## Ga₃AlP₄ (P4̄m2, #115)
r2SCAN results
remark: without LO-TO splitting
highest zone-center phonon: 460 cm-1

## SrH2SnO2BrCl (Cm)
MACE-MPA-0 (machine-learned potential) results
remark: without LO-TO splitting
highest zone-center phonon: 3579 cm-1

## γ′-TaCo₃, +2.4% (111) biaxial strain, out-of-plane dimension fixed
EAM (force field) results
remark: without LO-TO splitting
highest zone-center phonon: 261 cm-1

## HfTiTe₄ (P2/m, #10), under 3 GPa pressure
r2SCAN+D3(BJ) results
remark: without LO-TO splitting
highest zone-center phonon: 263 cm-1